Simulation summary

V_N + H near the Si3N4/Si(001) interface, 0.3 Å from interface 1 on the amorphous Si3N4 side by TASK (remark: one site in one model; shallow levels aren't counted; the passivant doesn't stay bonded at the defect; the defect moves or rebonds away from this site; includes a wider rearrangement of the stack; its depth differs with its charge) → stable charge with the Fermi level at the VBM of Si 2 e, stable charge with the Fermi level at the CBM of Si 0.00 e
beta-Ga2O3 in C2/m, Li on Ga's site, charge +1, spin 3/2, on the Ga site with 4 O at a mean 1.84 Å, about Cs symmetry, nucleus: Ga with 6 O at 1.93 to 2.06 Å, 2.03 Å from the atom with the most spin, mean of 2 alike by HSE06 hybrid DFT (remark: the ground state is unsure) → quadrupole coupling eQVzz/h of ⁶⁹Ga 13.5 MHz, field-gradient asymmetry η 0.66, net spin on the atom (in its Voronoi cell) -0.007 electrons, net s spin on the atom (in its PAW sphere) -0.004 electrons, net p spin on the atom (in its PAW sphere) -0.007 electrons
amorphous InGaO_x (In/Ga = 1/5), O atom (bonded to 2 In and 1 Ga; 3.79 Å from the defect) at an O vacancy (charge +2; the missing O was bonded to 3 Ga; nearest metals Ga at 2.2 Å, Ga at 2.6 Å, Ga at 2.9 Å, Ga at 3.1 Å and Ga at 3.1 Å) by LAK on r²SCAN geometries (remark: such values missed their lab check; a learned potential made the glass) → quadrupole coupling C_Q of ¹⁷O 4.29 MHz
GaP in P63mc, wurtzite structure, in tension along [0001], other stresses relaxed by r2SCAN meta-GGA → strain energy (at 1% tensile strain) 1.2 meV/atom, strain energy (at 2.5% tensile strain) 7.2 meV/atom, strain energy (at 5% tensile strain) 27.4 meV/atom, strain energy (at 7.5% tensile strain) 59.0 meV/atom, strain energy (at 10% tensile strain) 99.8 meV/atom, strain energy (at 12.5% tensile strain) 146.9 meV/atom
AlCl3 adsorbed on Al/Sc-terminated Al3Sc(111) precovered with 8.6 Cl per nm², 1.16 nm² cell by r²SCAN+rVV10//rev-vdW-DF2 (remark: the same calculation in rev-vdW-DF2 missed its lab check on clean surfaces; an adsorbed state may be short-lived) → adsorption energy (negative if bound) -0.38 eV
wurtzite aluminium nitride, arsenic atom occupying an aluminum lattice site (As_Al), total spin moment of 1 μB in the +1 charge state and 0 μB in the 0 charge state by DD-r²SCAN (remark: one charge is never the lowest (negative U); one vibration describes it poorly; such values missed their lab check) → Huang Rhys factor (charge +1, from the geometry of charge 0) 28, effective phonon energy (charge +1, along the +1/0 configuration coordinate) 49 meV, Huang Rhys factor (charge 0, from the geometry of charge +1) 28, effective phonon energy (charge 0, along the +1/0 configuration coordinate) 50 meV, emission width at 0 K (electron capture at charge +1) 0.38 eV, emission width at 0 K (hole capture at charge 0) 0.52 eV
Si3H8* → SiH3SiHSiH3* + H* elementary reaction on Si-terminated PtSi ((011) facet, axes b < a < c) with an F precoverage of 5.1 per nm², surface cell area 1.58 nm² by optB88-vdW//rev-vdW-DF2 (remark: the same calculation in rev-vdW-DF2 missed its lab check on clean surfaces' barriers; it binds differently on the clean surface) → energy of the transition state less that on the clean surface, both relative to the gas 0.16 eV
silicon (100)-(2×1) with a single fluorine on each dimer atom, etch step (*Si)SiF3 + Br(g) → *Si• + SiBrF3(g) (Br• breaking the last Si-Si back bond; once the site has reacted with 2 F2), 1.18 nm² surface cell by RPBE//r²SCAN+rVV10 (remark: r2SCAN+rVV10 missed its lab check on barriers; a barrierless path may exist; semilocal DFT tends to lower or remove radicals' barriers; without the halogen atom's spin-orbit coupling) → transition-state energy (relative to the separated reactants) 0.41 eV
As_Ga centre near the interface of Al2O3-capped In0.5Ga0.5As(110), depth 5.0 Å in In0.5Ga0.5As from interface 2, the lower (110) In0.5Ga0.5As face in contact with Al2O3, bonded to 4 As by HSE06 hybrid DFT (remark: one site in one model; shallow levels aren't counted) → stable charge with the Fermi level at the VBM of In0.5Ga0.5As 2 e, stable charge with the Fermi level at the CBM of In0.5Ga0.5As 0.00 e
amorphous InZnO_x (In/Zn = 2/1), O atom (bonded to 2 In and 2 Zn at 2.03 to 2.16 Å), undefected host, quenched structure no. 7 by r2SCAN meta-GGA (remark: such values missed their lab check; a learned potential made the glass) → quadrupole coupling C_Q of ¹⁷O -2.89 MHz, field-gradient asymmetry η 0.18
gaseous AsMe2(OSiMe3), name: dimethyl(trimethylsiloxy)arsine by B2GP-PLYP-D3(BJ)//ωB97X-D3(BJ) (remark: not checked against measurements) → vertical ionization energy 8.61 eV, adiabatic ionization energy 7.92 eV
amorphous InGaO_x (In/Ga = 1/2), Ga atom (bonded to 4 O; 3.96 Å from the defect) at an O vacancy (charge +2; the missing O was bonded to 1 In and 2 Ga; nearest metals In at 2.4 Å, Ga at 2.5 Å, Ga at 2.6 Å, Ga at 2.8 Å and Ga at 3.2 Å) by r2SCAN meta-GGA (remark: not checked against measurements; a learned potential made the glass; includes a lasting rearrangement of the glass; without the cell's charged background, about 0.2 eV higher per unit of positive charge; with the core hole its sign may differ) → initial-state Ga 1s binding-energy shift (relative to its element's mean in the defect-free film) -0.17 eV, initial-state Ga 1s binding-energy shift (relative to the same atom without the defect) -0.11 eV
zinc-blende carborundum, cobalt atom occupying a silicon lattice site (Co_Si), 3C polytype, charge -2, spin 3/2, about Td symmetry, nucleus: Si with 4 C at 1.82 to 1.90 Å, 3.07 Å from the atom with the most spin, mean of 12 alike by DD-PBE0 on HSE06 geometries → net spin on the atom (in its Voronoi cell) 0.017 electrons
ordered Hf0.5Zr0.5O2 in Pc, nitrogen interstitial (N_i), spin state with total moment 1 μB for defect charge +4 and 0 μB for defect charge +3, metastable form of the defect at charge +4 by HSE06 + one-dimensional multiphonon theory (remark: one charge is never the lowest (negative U); the host also self-traps holes; from an extrapolated curve; the repulsion is overstated; such values missed their lab check badly, and real capture can be far faster) → direct multiphonon capture cross-section at 300 K (hole capture at charge +3) 3e-22 cm², direct multiphonon capture cross-section at 450 K (hole capture at charge +3) 9.8e-21 cm², direct multiphonon capture coefficient at 300 K (hole capture at charge +3) 2.2e-15 cm³/s, activation energy of the capture cross-section near 300 K (hole capture at charge +3) 0.25 eV
zinc-blende indium monophosphide in F-43m, phosphorus-on-indium antisite defect (P_In), total spin moment of 0 μB in the +2 charge state and 1 μB in the +1 charge state by DD-r²SCAN + one-dimensional multiphonon theory with HSE06 coupling (remark: such values missed their lab check badly, and real capture can be far faster) → direct multiphonon capture cross-section at 300 K (hole capture at charge +1) 3.5e-17 cm²
extra H atom at an interstitial site near the amorphous ZrO2/amorphous Al2O3 interface, d = 1.9 Å from interface 2 into a-ZrO2, bonding: 1 O (q = +1), 2 Zr (q = -1) by HISS (remark: one site in one model; a metastable level in HSE06; the glass itself may hold the carrier; the H stays a proton, with its electrons on the stack's own atoms; the same calculation in HSE06 missed its lab check) → transition level above valence band of amorphous ZrO2 (+1/0) 5.01 eV
bare Pt(111), ordered monolayer of the phosphonic acid C6H7O3P (R-PO(OH)2 → RPO3H* + ½ H2, R = phenyl), 5 molecules per nm², 2 per cell by rev-vdW-DF2 (remark: not checked against measurements; includes a rearrangement of the surface) → reaction energy per molecule (from the uncoated surface and the gas, negative if favourable) -1.15 eV, reaction energy per area (from the uncoated surface and the gas, negative if favourable) -5.7 eV/nm²
the reaction TiCpCl3* → Ti(cyclo[CCHCHCHCH])Cl3* + H* on Si-terminated C54-TiSi2(111) precovered with 5.1 I per nm², 1.36 nm² cell by r²SCAN+rVV10//rev-vdW-DF2 (remark: the same calculation in rev-vdW-DF2 missed its lab check on clean surfaces' barriers; the barrier may be too high, as the path starts above the reactants' lowest state; the surface itself rearranges; the layer rearranges into a higher form than its reference, and a lower one may exist) → activation barrier from the adsorbed reactant 1.83 eV, energy of the transition state relative to the gas-phase reactant 1.21 eV, energy of the transition state less that on the clean surface, both relative to the gas 0.78 eV
an antiparallel bilayer of HfS2 sliding from AbC AcB to AbC BaC stacking, sites lettered from the bottom, anions in capitals by rev-vdW-DF2 (remark: not checked against measurements; this method probably binds layers somewhat too strongly) → interlayer binding energy 17.81 meV/Å², sliding barrier 11.74 meV per unit cell, sliding barrier per area 1.036 meV/Å²
a 4-atom Mg cluster on bare wurtzite ZnO(10-10), unreacted with the surface by r²SCAN+rVV10 (remark: this method missed its lab check; rests on an intact structure that is metastable against reacting with the surface; the flat form isn't level) → energy of the heaped or upright form less the flat-lying form 0.17 eV
electrode reaction [PtCl2(OH)4]²⁻ + 2H⁺ + 2e⁻ ⇄ [PtCl2(OH)2]²⁻ + 2H2O (aqueous) by r²SCAN-D4/SMD//B3LYP-D4 with no outer waters (remark: the same calculation in ωB97M-V/SMD missed its lab check; the method's mean absolute error on like measurements is 0.26 V) → standard reduction potential vs SHE 0.76 V
amorphous InGaZnO4 surface with 6.9 OH groups per nm², band of the Si-O stretch of O bonded to Ga and Si (mixed with the Ga-O stretch of O bonded to Ga and Si; one mode per cell) at the reacting site before the step O-H* + O-SiH3* → (O)2SiH2* + H2 (earlier: SiH3(NiPr2) binds at O-H and loses NiPr2 as HNiPr2), cell area 1.2 nm² by rev-vdW-DF2 (remark: one small patch, and a learned potential made the glass) → mean length of the stretching bonds 1.639 Å
2nd intermediate of Ga-As scission in GaAs wet etching (etchant HCl, water solvent, cluster model Ga(OH)2(H2O)-AsH2), 3 further explicit waters, etchant at 1 mol/L, its parts already together, a path on which the metal first binds the new group; at this point: with the bond whole and a new group other than water on the metal by B3LYP-D4/C-PCM → Ga-As distance (bond to the leaving group) 2.789 Å, Ga-Cl distance (new bond) 2.242 Å, angle between the new bond and the bond to the leaving group 92 degrees
decomposition of surface-bound SiBrCl to surface-bound SiCl and Br on Si-terminated ZrSi2(021) (c < a < b) by rev-vdW-DF2 (remark: this method missed its lab check) → activation barrier from the adsorbed reactant 0.25 eV
amorphous GaZnO_x (Ga/Zn = 1/5), Zn atom (bonded to 4 O; 2.57 Å from the defect) at interstitial H (charge +1; as a hydroxyl; nearest metals Zn at 2.3 Å, Zn at 2.3 Å, Zn at 2.4 Å, Zn at 2.6 Å and Zn at 2.9 Å) by r2SCAN meta-GGA (remark: not checked against measurements; a learned potential made the glass; without the cell's charged background, about 0.2 eV higher per unit of positive charge; with the core hole its sign may differ) → initial-state Zn 1s binding-energy shift (relative to its element's mean in the defect-free film) 0.27 eV, initial-state Zn 1s binding-energy shift (relative to the same atom without the defect) 0.23 eV
single O atom inserted into amorphous Mo36Si18N46, one cell, peak of the easiest percolating path (highest saddle), atoms nearby Si 1.77 Å, Mo 2.04, 2.14, 2.37, 2.51, 2.61 Å, bare DFT energy without ZPE by r2SCAN meta-GGA (remark: not checked against measurements; for H in metallic glasses such barriers are mostly above the measured ones; a learned potential made the glass) → activation energy of permeation (per atom, from triplet O2 gas) -0.25 eV
cubic zinc telluride, missing tellurium atom (v_Te), total spin moment of 0 μB in the +2 charge state and 1 μB in the +1 charge state by DD-r²SCAN (remark: one charge is never the lowest (negative U)) → transition level above valence band (+2/+1) 1.62 eV, transition level below conduction band (+2/+1) 0.87 eV
SiO2 α-quartz (0001) with 9.7 geminal Si–OH per nm², following replacement of 9.7 OH per nm² with F, one impact of a neutral 50 eV Ar atom, incident at 0° to the surface normal, trajectory 1.19 Å from F (height 1.3 Å above the top) and 1.39 Å from a top-level Si, 0 K slab by r²SCAN molecular dynamics (remark: one trajectory, not a mean) → greatest depth of the Ar (below the host's highest atom, negative above it) 0.72 Å, closest approach of the projectile to any F atom 1.60 Å, closest approach of the projectile to any O atom 1.67 Å, closest approach of the projectile to any Si atom 1.60 Å, greatest recoil energy of any of the slab's Si atoms 5.13 eV, greatest recoil energy of any of the slab's O atoms 8.01 eV
monoclinic HfO2(-111) hydroxylated to 2.3 bridged and 2.3 terminal OH groups/nm², surface Hf atom (bonded to 6 O, and to C and Zn of the adsorbate; 1.6 Å below the adsorbate-free surface's top heavy atom) beside intact adsorbed ZnMe2, 0.76 nm⁻² coverage by r²SCAN on r²SCAN+rVV10 geometries → Bader charge of Hf (ground state) 2.62 e, Bader charge of Hf (with the core hole, counting its charge) 2.72 e
wurtzite gallium mononitride in P63mc, silicon atom occupying a gallium lattice site paired with the nitrogen self-interstitial (Si_Ga–N_i), global-minimum configuration found for each charge state by HSE06 hybrid DFT (remark: not checked against measurements) → change in formation energy at a hydrostatic volume change of -1.5% (charge +1, Fermi level at the valence band top) 135 meV, change in formation energy at a hydrostatic volume change of +1.5% (charge +1, Fermi level at the valence band top) -130 meV, change in formation energy at -2% biaxial strain in the (001) plane (charge +1, Fermi level at the valence band top) 218 meV, change in formation energy at +2% biaxial strain in the (001) plane (charge +1, Fermi level at the valence band top) -102 meV, change in formation energy at -1% strain under uniaxial stress along [100] in the most favourable orientation (charge +1, Fermi level at the valence band top) 26 meV, change in formation energy at +1% strain under uniaxial stress along [100] in the most favourable orientation (charge +1, Fermi level at the valence band top) -42 meV
amorphous InZnO_x (In/Zn = 5/1), O atom (bonded to 3 In and 1 Zn; 3.68 Å from the defect) at interstitial H (charge -1; as a hydroxyl; nearest metals In at 2.6 Å, In at 3.0 Å, In at 3.0 Å, In at 3.3 Å and In at 3.3 Å) by HSE06 on r²SCAN geometries (remark: such values missed their lab check; a learned potential made the glass; the structure isn't a minimum in HSE06; it may ionize in a larger cell; metals trap two of the electrons, and in HSE06 such forms are almost never as stable as charge +1; includes a lasting rearrangement of the glass) → quadrupole coupling C_Q of ¹⁷O -3.10 MHz
adsorbed CHOH on Mo(110) with preadsorbed CO at 10.7 per nm², surface cell area 1.12 nm² by RPBE//rev-vdW-DF2 (remark: the same calculation in rev-vdW-DF2 missed its lab check on clean surfaces) → formation energy (against CH4(g), H2O(g) and H2(g)) 3.13 eV